Q: What does HSE06 give for a neutral Cu interstitial in SnGe4O9 [C2] (28-atom cell)?
A: The calculated largest E_g near the Fermi energy is 1.938 eV, the calculated energy separation between the highest filled and lowest empty states is 0.976 eV, the total spin moment per cell is 1 μ_B and the largest local spin magnetic moment μ_spin is 0.161 μ_B.

Q: What does LDA give for a neutral As-on-P antisite defect (site 3 of 3) in As1 In6 P5 [C2] (cell size N_atoms = 36)?
A: The calculated largest E_g near the Fermi energy is 0.322 eV and the calculated energy separation between the highest filled and lowest empty states is 0.322 eV.